{"formula": "S-substituted 2H-WSe2 (P63/mmc, 1% of Se replaced, N_S = 3.2×10²⁰ cm⁻³)", "case": "bulk layered crystal, periodic array of neutral dopants, at the undoped r2SCAN+rVV10 lattice, site symmetry 3m", "xc": "r2SCAN+rVV10", "remark": "not checked against measurements", "mean bond distance between the sulfur atom and its first neighbours [Å]": 2.411, "displacement Δr of S relative to the host lattice site [Å]": 0.17, "mean undoped-host bond length at the substitution site [Å]": 2.533}